ordered Sn0.125Ge0.875Te (R3m, #160), electron transport; r2SCAN + spin-orbit coupling (remark: The undoped crystal's own electrons and holes change the coefficient by 10 μV/K or more up to 10¹⁹ per cm³ at 600 K and up to 10¹⁹ at 900 K, and the second set's often at heavier doping and lower temperature too. Those values, of which some even have their sign reversed, hang on the gap, and on giving electrons and holes the same relaxation time. r2SCAN usually makes a gap too narrow. HSE06 gives these bands a gap of 0.53 eV); Seebeck coefficient at 300 K (doping 1e+18 per cm³): -400 μV/K; Seebeck coefficient at 300 K (doping 1e+19 per cm³): -216 μV/K; Seebeck coefficient at 300 K (doping 1e+20 per cm³): -93 μV/K; Seebeck coefficient at 300 K (doping 1e+21 per cm³): -60 μV/K
FNSr2 (Fd-3m, #227), electron transport; HSE06 + spin-orbit coupling; Seebeck coefficient at 300 K (doping 1e+18 per cm³): -367 μV/K; Seebeck coefficient at 300 K (doping 1e+19 per cm³): -180 μV/K; Seebeck coefficient at 300 K (doping 1e+20 per cm³): -54 μV/K
C2K2Pt (P-3m1, #164), electron transport; HSE06 + spin-orbit coupling; Seebeck coefficient at 300 K (doping 1e+18 per cm³): -471 μV/K; Seebeck coefficient at 300 K (doping 1e+19 per cm³): -276 μV/K; Seebeck coefficient at 300 K (doping 1e+20 per cm³): -109 μV/K; Seebeck coefficient at 300 K (doping 1e+21 per cm³): -30 μV/K
LuS2Tl (R-3m, #166), electron transport; HSE06 + spin-orbit coupling; Seebeck coefficient at 300 K (doping 1e+18 per cm³): -559 μV/K; Seebeck coefficient at 300 K (doping 1e+19 per cm³): -362 μV/K; Seebeck coefficient at 300 K (doping 1e+20 per cm³): -174 μV/K; Seebeck coefficient at 300 K (doping 1e+21 per cm³): -48 μV/K
CsLuS2 (R-3m), holes; r2SCAN + spin-orbit coupling; Seebeck coefficient at 300 K (doping 1e+18 per cm³): 522 μV/K; Seebeck coefficient at 300 K (doping 1e+19 per cm³): 329 μV/K; Seebeck coefficient at 300 K (doping 1e+20 per cm³): 164 μV/K; Seebeck coefficient at 300 K (doping 1e+21 per cm³): 60 μV/K
AgCa2ScTe4 (P2/m, #10), electron transport; r2SCAN + spin-orbit coupling (remark: The undoped crystal's own electrons and holes change the coefficient by 10 μV/K or more up to 10¹⁹ per cm³ at 600 K and up to 10²⁰ at 900 K, and the second set's often at heavier doping and lower temperature too. Those values hang on the gap, and on giving electrons and holes the same relaxation time. r2SCAN usually makes a gap too narrow. HSE06 gives these bands a gap of 0.77 eV); Seebeck coefficient at 300 K (doping 1e+18 per cm³): -503 μV/K; Seebeck coefficient at 300 K (doping 1e+19 per cm³): -308 μV/K; Seebeck coefficient at 300 K (doping 1e+20 per cm³): -124 μV/K; Seebeck coefficient at 300 K (doping 1e+21 per cm³): -23 μV/K
arsenopyrite-type P2Rh, p-type carriers; HSE06 + spin-orbit coupling; Seebeck coefficient at 300 K (doping 1e+18 per cm³): 523 μV/K; Seebeck coefficient at 300 K (doping 1e+19 per cm³): 326 μV/K; Seebeck coefficient at 300 K (doping 1e+20 per cm³): 148 μV/K; Seebeck coefficient at 300 K (doping 1e+21 per cm³): 47 μV/K
Ba3Ta2O8 (R-3m), holes; r2SCAN + spin-orbit coupling (remark: The holes are so heavy that they may hop rather than move in bands, which the calculation assumes); Seebeck coefficient at 300 K (doping 1e+18 per cm³): 791 μV/K; Seebeck coefficient at 300 K (doping 1e+19 per cm³): 593 μV/K; Seebeck coefficient at 300 K (doping 1e+20 per cm³): 395 μV/K; Seebeck coefficient at 300 K (doping 1e+21 per cm³): 198 μV/K
CuGaGeS4 (I-4), electrons; HSE06 + spin-orbit coupling; Seebeck coefficient at 300 K (doping 1e+18 per cm³): -420 μV/K; Seebeck coefficient at 300 K (doping 1e+19 per cm³): -243 μV/K; Seebeck coefficient at 300 K (doping 1e+20 per cm³): -107 μV/K; Seebeck coefficient at 300 K (doping 1e+21 per cm³): -42 μV/K
As4BeCdGe2 (I-4, #82), electron transport; r2SCAN + spin-orbit coupling (remark: The undoped crystal's own electrons and holes change the coefficient by 10 μV/K or more up to 10¹⁹ per cm³ at 900 K, and the second set's often at heavier doping and lower temperature too. Those values hang on the gap, and on giving electrons and holes the same relaxation time. r2SCAN usually makes a gap too narrow. HSE06 gives these bands a gap of 0.91 eV); Seebeck coefficient at 300 K (doping 1e+18 per cm³): -365 μV/K; Seebeck coefficient at 300 K (doping 1e+19 per cm³): -181 μV/K; Seebeck coefficient at 300 K (doping 1e+20 per cm³): -62 μV/K; Seebeck coefficient at 300 K (doping 1e+21 per cm³): -39 μV/K
NASICON-type BaO24P6Zr4, p-type carriers; r2SCAN + spin-orbit coupling (remark: The holes are so heavy that they may hop rather than move in bands, which the calculation assumes); Seebeck coefficient at 300 K (doping 1e+18 per cm³): 784 μV/K; Seebeck coefficient at 300 K (doping 1e+19 per cm³): 585 μV/K; Seebeck coefficient at 300 K (doping 1e+20 per cm³): 387 μV/K; Seebeck coefficient at 300 K (doping 1e+21 per cm³): 189 μV/K
AgGaMgSe3 (Cm, #8), p-type carriers; HSE06 + spin-orbit coupling; Seebeck coefficient at 300 K (doping 1e+18 per cm³): 576 μV/K; Seebeck coefficient at 300 K (doping 1e+19 per cm³): 378 μV/K; Seebeck coefficient at 300 K (doping 1e+20 per cm³): 186 μV/K; Seebeck coefficient at 300 K (doping 1e+21 per cm³): 40 μV/K
Cd3ZnO4 (Cmmm), holes; r2SCAN + spin-orbit coupling (remark: The undoped crystal's own electrons and holes change the coefficient by 10 μV/K or more up to 10¹⁹ per cm³ at 300 K, up to 10²⁰ at 600 K and up to 10²⁰ at 900 K, and the second set's often at heavier doping and lower temperature too. Those values, of which some even have their sign reversed, hang on the gap, and on giving electrons and holes the same relaxation time. r2SCAN usually makes a gap too narrow. HSE06 gives these bands a gap of 0.92 eV); Seebeck coefficient at 300 K (doping 1e+18 per cm³): -30 μV/K; Seebeck coefficient at 300 K (doping 1e+19 per cm³): 335 μV/K; Seebeck coefficient at 300 K (doping 1e+20 per cm³): 241 μV/K; Seebeck coefficient at 300 K (doping 1e+21 per cm³): 109 μV/K
CaZnSn (P63mc), electrons; r2SCAN + spin-orbit coupling (remark: The undoped crystal's own electrons and holes change the coefficient by 10 μV/K or more up to 10²⁰ per cm³ at 300 K, up to 10²¹ at 600 K and up to 10²¹ at 900 K, and the second set's often at heavier doping and lower temperature too. Those values hang on the overlap, and on giving electrons and holes the same relaxation time. r2SCAN can close a real gap); Seebeck coefficient at 300 K (doping 1e+18 per cm³): -17 μV/K; Seebeck coefficient at 300 K (doping 1e+19 per cm³): -17 μV/K; Seebeck coefficient at 300 K (doping 1e+20 per cm³): -19 μV/K; Seebeck coefficient at 300 K (doping 1e+21 per cm³): -25 μV/K
Ba2S4Ti (P21/m, #11), electron transport; r2SCAN + spin-orbit coupling; Seebeck coefficient at 300 K (doping 1e+18 per cm³): -620 μV/K; Seebeck coefficient at 300 K (doping 1e+19 per cm³): -422 μV/K; Seebeck coefficient at 300 K (doping 1e+20 per cm³): -225 μV/K; Seebeck coefficient at 300 K (doping 1e+21 per cm³): -49 μV/K
LiN2P (I-42d, #122), electron transport; r2SCAN + spin-orbit coupling; Seebeck coefficient at 300 K (doping 1e+18 per cm³): -390 μV/K; Seebeck coefficient at 300 K (doping 1e+19 per cm³): -201 μV/K; Seebeck coefficient at 300 K (doping 1e+20 per cm³): -62 μV/K
Ag2F6Hf (P-62m, #189), p-type carriers; HSE06 + spin-orbit coupling (remark: The holes are so heavy that they may hop rather than move in bands, which the calculation assumes); Seebeck coefficient at 300 K (doping 1e+18 per cm³): 756 μV/K; Seebeck coefficient at 300 K (doping 1e+19 per cm³): 557 μV/K; Seebeck coefficient at 300 K (doping 1e+20 per cm³): 360 μV/K; Seebeck coefficient at 300 K (doping 1e+21 per cm³): 174 μV/K
NaScS2 (R-3m), electrons; r2SCAN + spin-orbit coupling; Seebeck coefficient at 300 K (doping 1e+18 per cm³): -580 μV/K; Seebeck coefficient at 300 K (doping 1e+19 per cm³): -383 μV/K; Seebeck coefficient at 300 K (doping 1e+20 per cm³): -195 μV/K; Seebeck coefficient at 300 K (doping 1e+21 per cm³): -61 μV/K
NaNb3O8 (Ibam, #72), electron transport; r2SCAN + spin-orbit coupling; Seebeck coefficient at 300 K (doping 1e+18 per cm³): -607 μV/K; Seebeck coefficient at 300 K (doping 1e+19 per cm³): -409 μV/K; Seebeck coefficient at 300 K (doping 1e+20 per cm³): -213 μV/K; Seebeck coefficient at 300 K (doping 1e+21 per cm³): -60 μV/K
BaGeO9Si3 (P-6c2, #188), electron transport; HSE06 + spin-orbit coupling; Seebeck coefficient at 300 K (doping 1e+18 per cm³): -414 μV/K; Seebeck coefficient at 300 K (doping 1e+19 per cm³): -222 μV/K; Seebeck coefficient at 300 K (doping 1e+20 per cm³): -71 μV/K
ordered Ba0.25Sr0.75ZrO3 (Pm, #6), p-type carriers; HSE06 + spin-orbit coupling; Seebeck coefficient at 300 K (doping 1e+18 per cm³): 753 μV/K; Seebeck coefficient at 300 K (doping 1e+19 per cm³): 554 μV/K; Seebeck coefficient at 300 K (doping 1e+20 per cm³): 359 μV/K; Seebeck coefficient at 300 K (doping 1e+21 per cm³): 179 μV/K
CeHf7O16 (P1, #1), electron transport; r2SCAN + spin-orbit coupling (remark: The electrons are so heavy that they may hop rather than move in bands, which the calculation assumes); Seebeck coefficient at 300 K (doping 1e+18 per cm³): -770 μV/K; Seebeck coefficient at 300 K (doping 1e+19 per cm³): -572 μV/K; Seebeck coefficient at 300 K (doping 1e+20 per cm³): -372 μV/K; Seebeck coefficient at 300 K (doping 1e+21 per cm³): -164 μV/K
half-Heusler PtSbSc (F-43m, #216), electron transport; HSE06 + spin-orbit coupling; Seebeck coefficient at 300 K (doping 1e+18 per cm³): -628 μV/K; Seebeck coefficient at 300 K (doping 1e+19 per cm³): -430 μV/K; Seebeck coefficient at 300 K (doping 1e+20 per cm³): -235 μV/K; Seebeck coefficient at 300 K (doping 1e+21 per cm³): -75 μV/K
orthorhombic As2Si, electron transport; HSE06 + spin-orbit coupling; Seebeck coefficient at 300 K (doping 1e+18 per cm³): -454 μV/K; Seebeck coefficient at 300 K (doping 1e+19 per cm³): -262 μV/K; Seebeck coefficient at 300 K (doping 1e+20 per cm³): -118 μV/K; Seebeck coefficient at 300 K (doping 1e+21 per cm³): -59 μV/K
Li6O6Te (R-3, #148), p-type carriers; HSE06 + spin-orbit coupling; Seebeck coefficient at 300 K (doping 1e+18 per cm³): 822 μV/K; Seebeck coefficient at 300 K (doping 1e+19 per cm³): 623 μV/K; Seebeck coefficient at 300 K (doping 1e+20 per cm³): 425 μV/K; Seebeck coefficient at 300 K (doping 1e+21 per cm³): 225 μV/K
Bi2Te3 (R3m), electrons; HSE06 + spin-orbit coupling; Seebeck coefficient at 300 K (doping 1e+18 per cm³): -386 μV/K; Seebeck coefficient at 300 K (doping 1e+19 per cm³): -212 μV/K; Seebeck coefficient at 300 K (doping 1e+20 per cm³): -56 μV/K
Na2UTe2O10 (C2/m), holes; r2SCAN + spin-orbit coupling (remark: The holes are so heavy that they may hop rather than move in bands, which the calculation assumes); Seebeck coefficient at 300 K (doping 1e+18 per cm³): 734 μV/K; Seebeck coefficient at 300 K (doping 1e+19 per cm³): 536 μV/K; Seebeck coefficient at 300 K (doping 1e+20 per cm³): 338 μV/K; Seebeck coefficient at 300 K (doping 1e+21 per cm³): 154 μV/K
Cu2Te3Zr (C2/m, #12), electron transport; r2SCAN + spin-orbit coupling (remark: The undoped crystal's own electrons and holes change the coefficient by 10 μV/K or more up to 10²⁰ per cm³ at 300 K, up to 10²⁰ at 600 K and up to 10²⁰ at 900 K, and the second set's often at heavier doping and lower temperature too. Those values hang on the overlap, and on giving electrons and holes the same relaxation time. r2SCAN can close a real gap. HSE06 gives these bands a gap of 0.19 eV); Seebeck coefficient at 300 K (doping 1e+18 per cm³): -7 μV/K; Seebeck coefficient at 300 K (doping 1e+19 per cm³): -19 μV/K; Seebeck coefficient at 300 K (doping 1e+20 per cm³): -85 μV/K; Seebeck coefficient at 300 K (doping 1e+21 per cm³): -15 μV/K
GeSe2 (Fdd2, #43), p-type carriers; r2SCAN + spin-orbit coupling (remark: The holes are so heavy that they may hop rather than move in bands, which the calculation assumes); Seebeck coefficient at 300 K (doping 1e+18 per cm³): 725 μV/K; Seebeck coefficient at 300 K (doping 1e+19 per cm³): 527 μV/K; Seebeck coefficient at 300 K (doping 1e+20 per cm³): 330 μV/K; Seebeck coefficient at 300 K (doping 1e+21 per cm³): 144 μV/K
As2HfO8Sr (C2/m, #12), electron transport; r2SCAN + spin-orbit coupling; Seebeck coefficient at 300 K (doping 1e+18 per cm³): -562 μV/K; Seebeck coefficient at 300 K (doping 1e+19 per cm³): -365 μV/K; Seebeck coefficient at 300 K (doping 1e+20 per cm³): -179 μV/K; Seebeck coefficient at 300 K (doping 1e+21 per cm³): -39 μV/K
Ge5Te4Se (I4/mmm), holes; HSE06 + spin-orbit coupling; Seebeck coefficient at 300 K (doping 1e+18 per cm³): 262 μV/K; Seebeck coefficient at 300 K (doping 1e+19 per cm³): 132 μV/K; Seebeck coefficient at 300 K (doping 1e+20 per cm³): 101 μV/K; Seebeck coefficient at 300 K (doping 1e+21 per cm³): 33 μV/K
ErSeI (Pmmn), holes; r2SCAN + spin-orbit coupling; Seebeck coefficient at 300 K (doping 1e+18 per cm³): 428 μV/K; Seebeck coefficient at 300 K (doping 1e+19 per cm³): 242 μV/K; Seebeck coefficient at 300 K (doping 1e+20 per cm³): 130 μV/K; Seebeck coefficient at 300 K (doping 1e+21 per cm³): 56 μV/K